DFT results

crystal & system & method & remark & result \\
\hline
non-crystalline In–Ga–Zn oxide with [In]:[Ga]:[Zn] = 2:1:3 & In atom (bonded to 6 O; 3.75 Å from the defect) at interstitial H (charge -1; as a hydroxyl; nearest metals Zn at 2.3 Å, Zn at 2.4 Å, Zn at 2.5 Å, Zn at 2.6 Å and In at 2.8 Å) & HSE06 on r2SCAN geometries & such values missed their lab check, which had only other elements; a learned potential made the glass; metals trap two of the electrons, and in HSE06 such forms are almost never as stable as charge +1; includes a lasting rearrangement of the glass & ¹¹⁵In nuclear quadrupole coupling constant (C_Q) -160 MHz \\
Si DB with Si_2O backbonding near the Al2O3/Si(001) interface & 0.6 Å into the Si from interface 1, the upper (001) face of Si against Al2O3, total charge 0, reaction: Si-H + NH3 → Si-NH2 + H2 & DFT-r2SCAN & one path at one site in one model; the bonds that change differ from those named; not checked against measurements & EIS − [E(neutral passivated site) + E(NH3, gas)] 0.17 eV; transition-state energy relative to the isolated neutral passivated site and gas-phase NH3 1.20 eV \\
the gas-phase ligand exchange SiH(OCH3)3 + SiH4 → SiH2(OCH3)2 + SiH3OCH3 & - & transition-state theory with Eckart tunneling on ωB97M-V//ωB97X-D3(BJ) & not checked against measurements; part of the path wasn't followed, so the barrier may be higher & common logarithm of the high-pressure limiting rate coefficient in cm³ molecule⁻¹ s⁻¹ at 100 °C -29.7; common logarithm of the high-pressure limiting rate coefficient in cm³ molecule⁻¹ s⁻¹ at 200 °C -26.4; common logarithm of the high-pressure limiting rate coefficient in cm³ molecule⁻¹ s⁻¹ at 300 °C -24.2; common logarithm of the high-pressure limiting rate coefficient in cm³ molecule⁻¹ s⁻¹ at 400 °C -22.6 \\
Ni(tmeda) adsorbed on Al-terminated Ni2Al3(10-11) & tmeda: tetramethylethylenediamine & rev-vdW-DF2 & this method missed its lab check & formation energy taking Ni(s), CH4(g), NH3(g) and H2(g) as the reference states 3.85 eV \\